Simulation summary

Q: What does r²SCAN give for VTaSe4 in P-6m2 (no spin) (remark: doubtful: it includes the strain energy of another functional's geometry)?
A: The energy relative to the ferromagnetically initialized configuration is 247.7 meV per V atom.

Task: estimate the r²SCAN result for tetragonal NbO4V in P-42_1m (collinear AFM, moments changing sign from one (100) plane to the next) (remark: doubtful: it includes the strain energy of another functional's geometry).
Answer: energy relative to the ferromagnetically initialized configuration 67.93 meV per V atom

Task: estimate the r²SCAN+rVV10 result for cubic AlV3 in Pm-3n (spin-unpolarized) (remark: doubtful: it includes the strain energy of another functional's geometry).
Answer: energy relative to the ferromagnetically initialized configuration 16.26 meV per V atom

Q: What does GGA-PBE give for tetragonal perovskite O3PbV (collinear AFM, moments changing sign from one (100) plane to the next) (remark: doubtful: it includes the strain energy of another functional's geometry)?
A: The energy relative to the ferromagnetically initialized configuration is -8.04 meV per V atom.

Task: estimate the GGA-PBE result for alpha-O5SV (spin-unpolarized) (remark: doubtful: it includes the strain energy of another functional's geometry).
Answer: energy relative to the ferromagnetically initialized configuration 482.9 meV per V atom

Q: What does r²SCAN+rVV10 give for BaVO2S in Pmm2 (no spin) (remark: doubtful: it includes the strain energy of another functional's geometry)?
A: The energy relative to the ferromagnetically initialized configuration is 234.4 meV per V atom.

Task: estimate the r²SCAN+rVV10 result for monoclinic Se4VW in P2_1/c (collinear AFM, moments changing sign from one (001) plane to the next) (remark: doubtful: it includes the strain energy of another functional's geometry).
Answer: energy relative to the ferromagnetically initialized configuration 96.94 meV per V atom

Task: estimate the MS2 result for monoclinic HfNbO8V2 in C2/m (spin-unpolarized) (remark: doubtful: it includes the strain energy of another functional's geometry).
Answer: energy relative to the ferromagnetically initialized configuration 838.1 meV per V atom

Task: estimate the r²SCAN result for monoclinic AlNa2O4V in C2/m (collinear AFM, moments changing sign from one (001) plane to the next) (remark: doubtful: it includes the strain energy of another functional's geometry).
Answer: energy relative to the ferromagnetically initialized configuration -1.20 meV per V atom

Task: estimate the revPBE result for tetragonal LaNaO4V in I4mm (spin-unpolarized).
Answer: energy relative to the ferromagnetically initialized configuration 67.26 meV per V atom

Task: estimate the optB88-vdW result for orthorhombic CHf3N3V in Amm2 (spin-unpolarized) (remark: doubtful: it includes the strain energy of another functional's geometry).
Answer: energy relative to the ferromagnetically initialized configuration 38.34 meV per V atom

Task: estimate the PBE+D3(BJ) result for InVTe4 in P-6m2 (no spin).
Answer: energy relative to the ferromagnetically initialized configuration 29.35 meV per V atom

Task: estimate the GGA-PBEsol result for ZrVS4 in Pc (no spin).
Answer: energy relative to the ferromagnetically initialized configuration 163.2 meV per V atom

Task: estimate the r²SCAN result for rutile vanadium(IV) oxide (collinear AFM, moments changing sign from one (110) plane to the next) (remark: doubtful: it includes the strain energy of another functional's geometry).
Answer: energy relative to the ferromagnetically initialized configuration 83.39 meV per V atom

Q: What does GGA-PBE give for trigonal CNV2 in P-3m1 (collinear AFM, moments changing sign from one (10-10) plane to the next) (remark: doubtful: it includes the strain energy of another functional's geometry)?
A: The energy relative to the ferromagnetically initialized configuration is 4.60 meV per V atom.

Q: What does rSCAN give for VSnSe4 in P-3m1 (no spin) (remark: doubtful: it includes the strain energy of another functional's geometry)?
A: The energy relative to the ferromagnetically initialized configuration is 354.3 meV per V atom.